Calculated properties

r²SCAN+rVV10 run on Sc3GeTe2 in Immm finished: volume = 23.8 Å³/atom
r²SCANh run on ordered Mg0.0625Hg0.5Zn0.4375O in No. 12 finished: formation energy = -1.04 eV/atom